When a polar o-phase (Pca21) ZrO2 (110) film with 5 layers of metal ions and vacuum on both sides (polar axis: c, adsorbates: none) is calculated with one-shot HSE06 on r²SCAN+rVV10 orbitals and geometries (remark: not checked against measurements; the k-mesh can miss a band edge), the ionisation potential referenced to the higher of the two faces' vacuum levels is 6.27 eV, the ionisation energy on the lower-vacuum-level side is 6.14 eV, the electron affinity χ on the side with the higher vacuum level is 1.51 eV, the lower-vacuum-level-side electron affinity is 1.39 eV and the computed energy band gap (counting any surface states) is 4.8 eV. We ran r²SCAN+rVV10 on a polar o-phase (Pca21) Hf0.5Zr0.5O2 (111) film with 5 layers of metal ions and vacuum on both sides (spontaneous polarization along c, Hf/Zr/Hf/Zr plane sequence, top and bottom surfaces each with 1 HF added per 45 Å²) (remark: not checked against measurements; sensitive to the arrangement of H; the k-mesh can miss a band edge) and found that its ionisation energy of the positively polarised face is 6.22 eV, its ionisation energy I of the surface with negative bound charge is 7.73 eV, its electron affinity of the positive polar surface is 2.97 eV, its electron affinity of the negative polar surface is 4.47 eV and its computed energy band gap (counting any surface states) is 3.2 eV. We ran one-shot HSE06 on r²SCAN+rVV10 orbitals and geometries on a free-standing (001) slab of monoclinic (P21/c) HfO2 with 6 cation layers (1 HF(ads) per side per cell, cell area 26 Å²) (remark: not checked against measurements; sensitive to the arrangement of H; the k-mesh can miss a band edge) and found that its ionisation potential averaged over the two faces is 8.68 eV, its electron affinity E_vac − EC (avg. of both sides) is 2.75 eV and its computed energy band gap (counting any surface states) is 5.9 eV.